Computed values

KZnVO4 (Cc), start: HSE06; G0W0@HSE06; minimum direct energy gap E_g from HSE06-based G₀W₀: 6.48 eV; E_g^dir − E_g (HSE06+G0W0): 0.06 eV
PdAgCs2I5 (No. 123), start: HSE06; G0W0@HSE06; minimum direct energy gap E_g from HSE06-based G₀W₀: 2.09 eV; E_g^dir − E_g (HSE06+G0W0): 0.75 eV
Ba3SrTa2O9 (P63/m), start: HSE06; G0W0@HSE06; minimum direct energy gap E_g from HSE06-based G₀W₀: 6.80 eV; E_g^dir − E_g (HSE06+G0W0): 0.03 eV
CdTe (cadmium(II) telluride), start: HSE06; G0W0@HSE06; minimum direct energy gap E_g from HSE06-based G₀W₀: 1.91 eV; E_g^dir − E_g (HSE06+G0W0): 0.00 eV; vs lab value: band gap = 1.45 eV (cubic)